{"formula": "trigonal InGa₅AsSb₅", "sg": "P3m1", "case": "neutral Sb vacancy (site 5 of 5), 36-atom cell, from the pure elements", "xc": "optB88-vdW", "remark": "doubtful: it includes the strain energy of another functional's geometry", "E_form [eV]": 0.8}